{"formula": "low-density amorphous InGaZnO4 (5.24 g/cm³)", "case": "Ga atom (bonded to 5 O at 1.85 to 2.05 Å), non-defective cell, melt-quench realization 1", "xc": "HSE06 on r²SCAN geometries", "remark": "such values missed their lab check; a learned potential made the glass; the sign means little, as η is near 1", "quadrupole coupling C_Q of ⁷¹Ga [MHz]": -8.7}